Simulation summary

* Cd2ZnSSe2 (Cmc2_1): AM05 (remark: doubtful: it includes the strain energy of another functional's geometry) formation energy per atom -0.60 eV atom⁻¹
* BiAlH6 (Fm-3m): PBEsol (remark: doubtful: two programs disagree under PBEsol) real refractive index (589 nm) 2.862, absorption index k at 193 nm 0.901
* HfAgSi2 (P4/nmm): PET-OMat-S (machine-learned potential) V/N 16.8 Å3/atom
* In2AlGaSe6 (P1), +2.25% uniaxial strain along [001], other dimensions held: HSE06 theoretical direct band gap 1.993 eV
* B2SbAs (Cm), uniaxial [100] strain of +3%, laterally clamped: HSE12s theoretical direct band gap 1.092 eV, directional harmonic mean hole mass ⟨1/mh*⟩⁻¹ 0.275 mₑ
* ZnCd5S2Te4 (P3m1): PET-OMat-S (machine-learned potential) single-crystal elastic constant C44 12.56 GPa, Poisson's ratio (Voigt–Reuss–Hill average) 0.336, speed of sound (longitudinal, polycrystalline) 3.377 km s⁻¹, isotropic aggregate VS 1.680 km s⁻¹, Debye characteristic temperature from elastic data 177.4 K
* Fe3Co3PdNi5 (Pmm2), pressurized to 8 GPa: PBEsol theoretical band gap 0.00 eV
* Co2Pd8Ga (C2/m): PET-OMat-S (machine-learned potential) Hill shear modulus 50.22 GPa, Hill-averaged Young's modulus 135.4 GPa, Poisson's ratio (Voigt–Reuss–Hill average) 0.348, speed of sound (longitudinal, polycrystalline) 4.469 km s⁻¹, isotropic aggregate VS 2.157 km s⁻¹, Debye characteristic temperature from elastic data 295.8 K